DFT results

| Crystal | Symmetry | Theory | Result |
|---|---|---|---|
| LaPPd5 | P4/mmm, no. 123 | r2SCAN meta-GGA | states at the Fermi level per eV per atom of its element (La 5d) 0.30; states at the Fermi level per eV per atom of its element (La 4f) 0.030; states at the Fermi level per eV per atom of its element (Pd 4d) 0.20; states at the Fermi level per eV per atom of its element (P 3p) 0.55 |
| CaIn8Mn4 | I4/mmm, no. 139 | r2SCAN meta-GGA | states at the Fermi level per eV per atom of its element (Ca 3d) 0.27; states at the Fermi level per eV per atom of its element (Mn 3d) 0.53; states at the Fermi level per eV per atom of its element (In 5s) 0.071; states at the Fermi level per eV per atom of its element (In 5p) 0.26 |